Ru(0001), with a quarter layer of O in hcp hollows (2×2), surface Ru atom (bonded to 9 Ru, and to F of the adsorbate; 1.2 Å below the adsorbate-free surface's top heavy atom; one of 2 alike) beside intact adsorbed SF4, coverage 0.99 per nm² | RPBE ΔSCF on r²SCAN+rVV10 geometries (remark: its lab check passed, but had no case like this; at best metastable, as a reacted form is lower; a bond of the surface opens) | Ru 3d5/2 core-level binding energy relative to E_F (calibrated against one experimental peak) 279.59 eV | Ru 3d5/2 relative binding energy (substrate line set to zero) -0.40 eV